Simulation summary

Task: estimate the HSE06+D3 result for Ba3PbO4 (space group P4mm).
Answer: computed electronic band gap 3.1 eV

Q: What does MS-B86bl give for La2Pd4AuAl3 (space group P-4m2)?
A: The mean density of states in a window of roughly ±0.4 eV centred on E$_F$ is 0.618 states/eV per atom.

Q: What does WC give for the tetragonal LaNi$_2$BiAs (100) surface (space group P4/nmm) (8.8 Å thick film) (remark: doubtful: the cells may differ in a second way, such as a distortion that only some of them made, so their differences needn't come from the stated change)?
A: The mean density of states in a window of roughly ±0.2 eV centred on E$_F$ is 0.705 states/eV per atom.

Q: What does r²SCAN+SOC give for tin on the niobium site (site 2 of 2) in rhombohedral Ti$_2$WNb$_2$C$_5$ (space group R3m) (substituted fraction x = 1/8)?
A: The energy of substitution is 5.9 eV.

Q: What does DFT-r2SCAN give for Al2GaB3N6 (space group P31m)?
A: The a is 4.961 angstrom and the unit-cell edge length c is 4.701 angstrom.

Q: What does DSH give for a neutral arsenic vacancy (site 3 of 4) in trigonal In$_2$PAs (space group P3m1) (calculated in a cell of 48 atoms)?
A: The computed E$_{LUMO}$ − E$_{HOMO}$ is 0.000 eV and the largest atomic spin magnetic moment is 0.073 Bohr magnetons.

Task: estimate the r²SCAN0 result for pseudobrookite-type aluminium titanate.
Answer: computed largest gap near E$_F$ 5.953 eV and computed E$_{LUMO}$ − E$_{HOMO}$ 5.953 eV

Task: estimate the DFT-PBEsol result for the orthorhombic Al$_2$VO$_5$ (001) surface (space group Cmcm) (9.6 Å thick film).
Answer: ionization energy 5.0 eV

Task: estimate the DFT-PBEsol result for a freestanding sheet of HfSnSe$_4$ (remark: doubtful).
Answer: work function 5.8 eV

Task: estimate the DFT (LDA) result for the rhombohedral Al$_4$NP$_3$ (11$\bar{2}$0) surface (space group R3m) (5.5 Å thick film).
Answer: electron affinity 5.0 eV

Task: estimate the BEEF-vdW result for Au substituting for Co (next to 8 Co and 4 Ni) in Co5Ni4 (space group I4/mmm) (1 in 15) (remark: doubtful).
Answer: net spin magnetization integrated over the cell 29.9 Bohr magnetons

Task: estimate the DFT-HSE06 result for rhombohedral barium bismuthate.
Answer: computed largest gap near E$_F$ 1.015 eV and computed E$_{LUMO}$ − E$_{HOMO}$ 1.015 eV